DFT results

PdTeO4 (space group C2/c)
functional: PBEsol
bulk modulus K: 33 GPa

WTlOI4 (space group C2/m)
functional: rVV10
bulk modulus K: 30 GPa

Mg4SSeTe2 (space group P3m1)
functional: MACE-MPA-0 (machine-learned potential)
bulk modulus K: 44 GPa

Cs2KPdCl5F (space group Cm)
functional: SevenNet-l3i5 (machine-learned potential)
bulk modulus K: 17 GPa

ZnAlGaSe4 (space group I-4)
functional: PBEsol
bulk modulus K: 42 GPa

HfPtGa (space group P63/mmc)
functional: PBEsol
bulk modulus K: 173 GPa

PdCuIn4 (space group P4/mmm)
functional: PBEsol
bulk modulus K: 81 GPa

BaMg2ZnGa (space group I4mm)
functional: PBEsol
bulk modulus K: 39 GPa